First-principles data

Within mBEEF, In$_2$PAs(1 1 0) surface (P4/mmm) (13.9 Å thick) (remark: doubtful: it includes the strain energy of another functional's geometry) is found to have a surface energy γ of 0.33 J/m^2.
Within GGA-PBEsol, the (101) surface of Co2ZnAl3 (P4/mmm) (5.5 Å film) is found to have an electron work function of 4.20 eV.